Calculated properties

Li2PbSiSe3S (space group Cm) by r2SCAN meta-GGA -> hole mass (at 11° from the normal to the bc plane) 0.58 m_e, hole mass (along b) 0.59 m_e, hole mass (at 11° from c) 1.6 m_e
SrInGaF$_{6}$ (space group #149) by r²SCAN shifted to the HSE06 gap -> onset of direct absorption at 1 per μm 4.98 eV, theoretical onset above band gap 0.19 eV, onset of direct absorption at 10 per μm 5.07 eV, direct absorption at 589 nm 0.00 per μm, efficiency of an ideal solar cell 0.5 μm thick by direct absorption 0.0 %
Sr$_{3}$Pd$_{3}$In (space group #63) by r2SCAN meta-GGA -> plasma frequency 2.77 eV, rms Fermi velocity 3.89 ×10⁵ m/s, resistivity times mean free path 27.6 ×10⁻¹⁶ Ω m², lowest plasma frequency 1.90 eV, highest plasma frequency 3.55 eV, resistivity times mean free path along best axis 19.6 ×10⁻¹⁶ Ω m²
SnVCl$_{6}$ (space group #163) by r²SCAN+U+rVV10 -> mean Bader charge (Sn) 2.08 e, mean Bader charge (V) 1.49 e, mean Bader charge (Cl) -0.59 e
Ba$_{2}$IrAu$_{3}$Sn$_{4}$ (space group #115) by r2SCAN meta-GGA -> resistivity times mean free path along worst axis 49.4 ×10⁻¹⁶ Ω m²
ZrNbAs (space group #139) by r2SCAN meta-GGA -> electrons per atom (filled shells, As 4p) 3.7, band centre from the Fermi level (filled shells, As 4p) -4.62 eV
HfTaMn (space group #107) by r2SCAN meta-GGA -> nearest neighbours (Ta–Mn) 2.62 Å, nearest neighbours (Hf–Mn) 2.76 Å
LaCoGa$_{4}$ (space group #63) by r2SCAN meta-GGA -> states at the Fermi level per eV per atom of its element (La 5d) 0.36, states at the Fermi level per eV per atom of its element (La 4f) 0.094, states at the Fermi level per eV per atom of its element (Co 3d) 0.68, states at the Fermi level per eV per atom of its element (Ga 4s) 0.041, states at the Fermi level per eV per atom of its element (Ga 4p) 0.20
Y$_{5}$Tl$_{3}$ (space group #193) by r2SCAN meta-GGA -> mean Bader charge (Y) 1.37 e, mean Bader charge (Tl) -2.29 e
CoBe$_{4}$Ga (space group #216) by r2SCAN meta-GGA -> electrons per atom (filled shells, Co 3d) 7.9, band centre from the valence band top (filled shells, Co 3d) -1.90 eV, electrons per atom (filled shells, Ga 4s) 0.6, band centre from the valence band top (filled shells, Ga 4s) -8.53 eV, electrons per atom (filled shells, Ga 4p) 1.9, band centre from the valence band top (filled shells, Ga 4p) -5.13 eV
LiYMo3O8 (space group P3m1) by r²SCAN+U -> electron effective mass 6.70 m_e
CaFe2SiP (space group I4mm) by r2SCAN meta-GGA -> site moments (Fe) 2.57 μB, site moments (Si) -0.09 μB
Mg$_{3}$Al (space group #139) by r2SCAN meta-GGA -> reflectance (450 nm) 88 %, reflectance (550 nm) 87 %, reflectance (633 nm) 87 %, reflectance (650 nm) 87 %
Pb$_{2}$HgO$_{2}$Br$_{2}$ (space group #12) by r²SCAN+rVV10 shifted to the HSE06 gap -> refractive index at 589 nm (nearly perpendicular to the ab plane) 2.38, refractive index at 589 nm (along b) 2.43, refractive index at 589 nm (at 10° from a) 2.50
Ti$_{2}$VCo$_{3}$ (space group #164) by r2SCAN meta-GGA -> plasma frequency 3.44 eV, rms Fermi velocity 2.87 ×10⁵ m/s, resistivity times mean free path 13.1 ×10⁻¹⁶ Ω m², lowest plasma frequency 3.30 eV, highest plasma frequency 3.51 eV, resistivity times mean free path along best axis 12.6 ×10⁻¹⁶ Ω m²
chalcopyrite lithium aluminum ditelluride by r²SCAN+rVV10 -> hole mass (in the ab plane) 0.82 m_e, hole mass (along c) 0.59 m_e
Ta3VMn4 (space group P4/mmm) by r2SCAN meta-GGA -> volume 14.1 Å³/atom
Fe2MnAl (space group I4mm) by r2SCAN meta-GGA -> electrons per atom (filled shells, Fe 3d) 6.8, band centre from the Fermi level (filled shells, Fe 3d) -2.63 eV, electrons per atom (filled shells, Mn 3d) 5.7, band centre from the Fermi level (filled shells, Mn 3d) -2.89 eV, electrons per atom (filled shells, Al 3p) 2.7, band centre from the Fermi level (filled shells, Al 3p) -3.70 eV
Hf$_{4}$CN$_{3}$ (space group #166) by r2SCAN meta-GGA -> unscreened plasma energy of free electrons 7.44 eV, least unscreened plasma energy over polarisations 6.33 eV, lowest plasmon 19.30 eV, plasmonic quality −ε1/ε2 at 633 nm 6.1, sunlight absorbed by an opaque piece 20 %, daylight through a 10 nm film 73 %
Pd8Si2P (space group C2/m) by r2SCAN meta-GGA -> resistivity times mean free path along worst axis 24.9 ×10⁻¹⁶ Ω m²
MnAuSn$_{2}$ (space group #164) by r2SCAN meta-GGA -> electrons per atom (filled shells, Mn 3d) 5.6, band centre from the Fermi level (filled shells, Mn 3d) -3.35 eV, electrons per atom (filled shells, Au 5d) 9.5, band centre from the Fermi level (filled shells, Au 5d) -5.56 eV, electrons per atom (filled shells, Sn 5s) 1.6, band centre from the Fermi level (filled shells, Sn 5s) -7.40 eV
ZnPdO$_{3}$ (space group #148) by r2SCAN meta-GGA -> mean Bader basin volume (Zn) 9.1 Å³, mean Bader basin volume (Pd) 10.9 Å³, mean Bader basin volume (O) 11.0 Å³
LaPtGe (space group P-6m2) by r2SCAN meta-GGA -> nearest neighbours (Pt–Ge) 2.51 Å, nearest neighbours (La–Ge) 3.22 Å, nearest neighbours (La–Pt) 3.24 Å
BiFeOTe$_{2}$ (space group #1) by r2SCAN meta-GGA -> elastic constant (C24) -2.9 GPa, elastic constant (C25) -2.5 GPa, elastic constant (C26) -6.2 GPa, elastic constant (C34) 2.1 GPa, elastic constant (C35) -4.3 GPa, elastic constant (C36) -7.5 GPa